Computed values

1. WC-type molybdenum phosphide, shear strain of +2.4% between the [112̄0] and [0001] directions: v2-sregTM DOS near EF (about ±0.2 eV) 0.401 states/eV per atom, avg. Fermi velocity vF 6.037 10⁵ m/s
2. AlW5 (C2/m): DFT (LDA) DOS near EF (about ±0.2 eV) 0.508 states/eV per atom
3. TlBa₂P₂ (Cmc2₁): DFT-HSE06 (remark: doubtful) DOS near EF (about ±0.2 eV) 0.228 states/eV per atom
4. In₂B₂As₃Sb (Fmm2), pressure: 0.5 GPa: DFT-HSE06 DOS near EF (about ±0.2 eV) 0.010 states/eV per atom